Simulation summary

Formula  Symmetry  Method  Result
Nd3TiAs5  P63/mcm  r²SCAN+rVV10  transport spin polarization (negative if minority spins dominate) 0.0 %; root mean square Fermi velocity 5.94 10⁵ m/s; minimum plasma frequency over all directions 1.87 eV; ρλ 32.2 10⁻¹⁶ Ω m²; ρλ along the best axis 16.5 10⁻¹⁶ Ω m²; ρλ along the worst axis 61.6 10⁻¹⁶ Ω m²
monoclinic La2C2I  C2/c  r2SCAN  transport spin polarization (negative if minority spins dominate) 0.0 %; minimum plasma frequency over all directions 0.51 eV; plasma frequency maximized over polarization directions 4.16 eV; ρλ 38.2 10⁻¹⁶ Ω m²; ρλ along the best axis 17.0 10⁻¹⁶ Ω m²; ρλ along the worst axis 455.4 10⁻¹⁶ Ω m²
cubic TaTc  Pm-3m  r2SCAN  transport spin polarization (negative if minority spins dominate) 0.0 %; minimum plasma frequency over all directions 5.41 eV; plasma frequency maximized over polarization directions 5.41 eV; ρλ 15.4 10⁻¹⁶ Ω m²; ρλ along the best axis 15.4 10⁻¹⁶ Ω m²; ρλ along the worst axis 15.4 10⁻¹⁶ Ω m²
tetragonal CsPdH4  P4/mmm  r²SCAN+rVV10  transport spin polarization (negative if minority spins dominate) 0.0 %; Fermi velocity 12.58 10⁵ m/s; minimum plasma frequency over all directions 1.10 eV; ρλ 26.7 10⁻¹⁶ Ω m²; ρλ along the best axis 18.4 10⁻¹⁶ Ω m²; ρλ along the worst axis 295.3 10⁻¹⁶ Ω m²
tetragonal Zr5NiAl2  I4/mcm  r²SCAN+rVV10  transport spin polarization (negative if minority spins dominate) 7 %; root mean square Fermi velocity 2.49 10⁵ m/s; minimum plasma frequency over all directions 2.21 eV; ρλ 19.9 10⁻¹⁶ Ω m²; ρλ along the best axis 14.4 10⁻¹⁶ Ω m²; ρλ along the worst axis 24.7 10⁻¹⁶ Ω m²
hexagonal Y3Sc2Si3  P63/mcm  r2SCAN  transport spin polarization (negative if minority spins dominate) 0.0 %; minimum plasma frequency over all directions 1.82 eV; plasma frequency maximized over polarization directions 1.92 eV; ρλ 35.6 10⁻¹⁶ Ω m²; ρλ along the best axis 29.3 10⁻¹⁶ Ω m²; ρλ along the worst axis 39.8 10⁻¹⁶ Ω m²
monoclinic Ca5Pd2  C2/c  r2SCAN  transport spin polarization (negative if minority spins dominate) 0.0 %; minimum plasma frequency over all directions 2.32 eV; plasma frequency maximized over polarization directions 3.05 eV; ρλ 27.5 10⁻¹⁶ Ω m²; ρλ along the best axis 22.9 10⁻¹⁶ Ω m²; ρλ along the worst axis 35.5 10⁻¹⁶ Ω m²
BaTi3Bi4  Fmmm  r2SCAN  transport spin polarization (negative if minority spins dominate) 0.0 %; minimum plasma frequency over all directions 0.47 eV; plasma frequency maximized over polarization directions 2.77 eV; ρλ 37.9 10⁻¹⁶ Ω m²; ρλ along the best axis 25.4 10⁻¹⁶ Ω m²; ρλ along the worst axis 864.7 10⁻¹⁶ Ω m²
Y2C2I  C2/c  r2SCAN  transport spin polarization (negative if minority spins dominate) 0.0 %; minimum plasma frequency over all directions 0.91 eV; plasma frequency maximized over polarization directions 4.26 eV; ρλ 34.6 10⁻¹⁶ Ω m²; ρλ along the best axis 16.5 10⁻¹⁶ Ω m²; ρλ along the worst axis 328.3 10⁻¹⁶ Ω m²
tetragonal NdRu2Rh2B4  P-4  r²SCAN+rVV10  transport spin polarization (negative if minority spins dominate) 0.0 %; root mean square Fermi velocity 2.10 10⁵ m/s; minimum plasma frequency over all directions 1.28 eV; ρλ 22.4 10⁻¹⁶ Ω m²; ρλ along the best axis 10.5 10⁻¹⁶ Ω m²; ρλ along the worst axis 51.5 10⁻¹⁶ Ω m²
Ca2Hg  Pnma  r2SCAN  transport spin polarization (negative if minority spins dominate) 0.0 %; minimum plasma frequency over all directions 2.18 eV; plasma frequency maximized over polarization directions 3.90 eV; ρλ 22.7 10⁻¹⁶ Ω m²; ρλ along the best axis 14.2 10⁻¹⁶ Ω m²; ρλ along the worst axis 33.8 10⁻¹⁶ Ω m²
cubic Fe3Ru4Ge  Im-3m  r2SCAN  transport spin polarization (negative if minority spins dominate) 0.0 %; minimum plasma frequency over all directions 3.83 eV; plasma frequency maximized over polarization directions 3.83 eV; ρλ 11.6 10⁻¹⁶ Ω m²; ρλ along the best axis 11.6 10⁻¹⁶ Ω m²; ρλ along the worst axis 11.6 10⁻¹⁶ Ω m²
tetragonal KRh2As2  I4/mmm  r²SCAN+rVV10  transport spin polarization (negative if minority spins dominate) 0.0 %; root mean square Fermi velocity 5.80 10⁵ m/s; minimum plasma frequency over all directions 1.57 eV; ρλ 24.6 10⁻¹⁶ Ω m²; ρλ along the best axis 17.6 10⁻¹⁶ Ω m²; ρλ along the worst axis 117.1 10⁻¹⁶ Ω m²
cubic NiCuAl2  Fm-3m  r2SCAN  transport spin polarization (negative if minority spins dominate) 0.0 %; minimum plasma frequency over all directions 7.23 eV; plasma frequency maximized over polarization directions 7.23 eV; average ρλ product 9.9 10⁻¹⁶ Ω m²; ρλ along the best axis 9.9 10⁻¹⁶ Ω m²; ρλ along the worst axis 9.9 10⁻¹⁶ Ω m²
tetragonal Hf2NbSb  I-4  r2SCAN  transport spin polarization (negative if minority spins dominate) 0.0 %; minimum plasma frequency over all directions 1.61 eV; plasma frequency maximized over polarization directions 1.78 eV; ρλ 34.6 10⁻¹⁶ Ω m²; ρλ along the best axis 32.6 10⁻¹⁶ Ω m²; ρλ along the worst axis 39.1 10⁻¹⁶ Ω m²
Ba4CdSn6  P-6m2  PBE  transport spin polarization (negative if minority spins dominate) 0.0 %; maximum-to-median ratio of the three principal plasma frequencies 2.7
tetragonal Sc2Mo3Si3  I4/m  r²SCAN+rVV10  transport spin polarization (negative if minority spins dominate) 0.0 %; Fermi velocity 2.47 10⁵ m/s; minimum plasma frequency over all directions 2.08 eV; ρλ 25.9 10⁻¹⁶ Ω m²; ρλ along the best axis 20.7 10⁻¹⁶ Ω m²; ρλ along the worst axis 29.5 10⁻¹⁶ Ω m²
ScPd  Pm-3m  r2SCAN  transport spin polarization (negative if minority spins dominate) 0.0 %; minimum plasma frequency over all directions 6.82 eV; plasma frequency maximized over polarization directions 6.82 eV; ρλ 7.8 10⁻¹⁶ Ω m²; ρλ along the best axis 7.8 10⁻¹⁶ Ω m²; ρλ along the worst axis 7.8 10⁻¹⁶ Ω m²
Zr5CuSb3  P63/mcm  r2SCAN  transport spin polarization (negative if minority spins dominate) 0.0 %; minimum plasma frequency over all directions 2.12 eV; plasma frequency maximized over polarization directions 3.93 eV; ρλ 24.1 10⁻¹⁶ Ω m²; ρλ along the best axis 13.0 10⁻¹⁶ Ω m²; ρλ along the worst axis 41.7 10⁻¹⁶ Ω m²
tetragonal La3Pt8  P-4m2  r2SCAN  transport spin polarization (negative if minority spins dominate) 0.0 %; minimum plasma frequency over all directions 3.72 eV; plasma frequency maximized over polarization directions 3.72 eV; ρλ 14.6 10⁻¹⁶ Ω m²; ρλ along the best axis 14.5 10⁻¹⁶ Ω m²; ρλ along the worst axis 14.9 10⁻¹⁶ Ω m²
Na9Sn4  P63/mmc  r2SCAN  transport spin polarization (negative if minority spins dominate) 0.0 %; minimum plasma frequency over all directions 1.42 eV; plasma frequency maximized over polarization directions 3.21 eV; ρλ 35.1 10⁻¹⁶ Ω m²; ρλ along the best axis 26.1 10⁻¹⁶ Ω m²; ρλ along the worst axis 113.9 10⁻¹⁶ Ω m²
hexagonal LuRh3B2  P6/mmm  r²SCAN+rVV10  transport spin polarization (negative if minority spins dominate) 0.0 %; root mean square Fermi velocity 5.86 10⁵ m/s; minimum plasma frequency over all directions 2.86 eV; ρλ 12.6 10⁻¹⁶ Ω m²; ρλ along the best axis 5.8 10⁻¹⁶ Ω m²; ρλ along the worst axis 30.5 10⁻¹⁶ Ω m²
AlB2-type BaGa2  P6/mmm  r²SCAN+rVV10  transport spin polarization (negative if minority spins dominate) 0.0 %; root mean square Fermi velocity 3.81 10⁵ m/s; minimum plasma frequency over all directions 1.78 eV; ρλ 25.4 10⁻¹⁶ Ω m²; ρλ along the best axis 19.6 10⁻¹⁶ Ω m²; ρλ along the worst axis 62.3 10⁻¹⁶ Ω m²
TiNiSi-type LaPtSn  Pnma  r2SCAN  transport spin polarization (negative if minority spins dominate) 0.0 %; minimum plasma frequency over all directions 2.45 eV; plasma frequency maximized over polarization directions 3.69 eV; ρλ 20.8 10⁻¹⁶ Ω m²; ρλ along the best axis 13.2 10⁻¹⁶ Ω m²; ρλ along the worst axis 29.4 10⁻¹⁶ Ω m²
orthorhombic YNiGe3  Cmmm  r2SCAN  transport spin polarization (negative if minority spins dominate) 0.0 %; minimum plasma frequency over all directions 2.53 eV; plasma frequency maximized over polarization directions 4.81 eV; ρλ 21.4 10⁻¹⁶ Ω m²; resistivity scaling figure of merit ρλ (best axis) 15.7 10⁻¹⁶ Ω m²; ρλ along the worst axis 53.0 10⁻¹⁶ Ω m²
orthorhombic WMnP  Pnma  r2SCAN  transport spin polarization (negative if minority spins dominate) 0.0 %; minimum plasma frequency over all directions 2.14 eV; plasma frequency maximized over polarization directions 2.95 eV; ρλ 21.3 10⁻¹⁶ Ω m²; ρλ along the best axis 18.1 10⁻¹⁶ Ω m²; ρλ along the worst axis 29.7 10⁻¹⁶ Ω m²
Chevrel-phase AgMo6Se8  -  r²SCAN+rVV10  transport spin polarization (negative if minority spins dominate) 0.0 %; root mean square Fermi velocity 1.60 10⁵ m/s; minimum plasma frequency over all directions 1.47 eV; ρλ 39.2 10⁻¹⁶ Ω m²; ρλ along the best axis 36.2 10⁻¹⁶ Ω m²; ρλ along the worst axis 41.0 10⁻¹⁶ Ω m²
hexagonal HgInSb  P63/mmc  r²SCAN+rVV10  transport spin polarization (negative if minority spins dominate) 0.0 %
tetragonal CsIn4As2  I4/mmm  r2SCAN  transport spin polarization (negative if minority spins dominate) 0.0 %
cubic BaPdP  P213  r2SCAN  transport spin polarization (negative if minority spins dominate) 0.0 %; minimum plasma frequency over all directions 1.53 eV; plasma frequency maximized over polarization directions 1.53 eV; ρλ 62.6 10⁻¹⁶ Ω m²; ρλ along the best axis 62.6 10⁻¹⁶ Ω m²; ρλ along the worst axis 62.6 10⁻¹⁶ Ω m²
tetragonal TiCuAl2  P4/mmm  r2SCAN  transport spin polarization (negative if minority spins dominate) 0.0 %; minimum plasma frequency over all directions 4.30 eV; plasma frequency maximized over polarization directions 5.19 eV; average ρλ product 13.2 10⁻¹⁶ Ω m²; ρλ along the best axis 10.0 10⁻¹⁶ Ω m²; ρλ along the worst axis 15.6 10⁻¹⁶ Ω m²
hexagonal Sc2ReC2N  P63/mmc  r2SCAN  transport spin polarization (negative if minority spins dominate) 0.0 %; minimum plasma frequency over all directions 0.45 eV; plasma frequency maximized over polarization directions 2.14 eV; ρλ 86.9 10⁻¹⁶ Ω m²; ρλ along the best axis 59.1 10⁻¹⁶ Ω m²; Fermi velocity 5.37 10⁵ m/s